MgAl2ZrO6 (R32); r2SCAN (remark: doubtful: it includes the strain energy of another functional's geometry); ΔEf -3.30 eV/atom
tetragonal AgCu₂Sn (P4/mmm); MS2 (remark: doubtful: it includes the strain energy of another functional's geometry); ΔEf 0.04 eV/atom
cubic Li₂VNbO₆ (Fm-3m); r2SCAN; ΔEf -2.49 eV/atom
trigonal LaScAlN₃ (P3m1); PBE (remark: doubtful: it includes the strain energy of another functional's geometry); ΔEf -1.15 eV/atom
SnZn2O3 (Cm); PBEsol; ΔEf -1.31 eV/atom
trigonal Ir₂Se₃Te (P3m1); PET-OMAD-S (machine-learned potential) (remark: doubtful: it includes the strain energy of another functional's geometry); ΔEf 0.05 eV/atom
orthorhombic TaIr₂WO₈ (Cmm2); PBEsol; ΔEf -1.64 eV/atom
trigonal Pb₄SeTe₃ (P3m1); SCAN; ΔEf -0.30 eV/atom
orthorhombic In₆AlGaSe₈ (Amm2); MACE-MPA-0 (machine-learned potential); ΔEf -0.54 eV/atom
monoclinic InAl₂Sb₃ (Cm), Cm ordering, 44% unlike pairs; rSCAN (remark: doubtful: it includes the strain energy of another functional's geometry); ΔEf -0.24 eV/atom
trigonal SnGe₂SiO₈ (P3); SevenNet-l3i5 (machine-learned potential); ΔEf -1.80 eV/atom
Bi4O3S3 (P2/m); PBEsol; ΔEf -0.61 eV/atom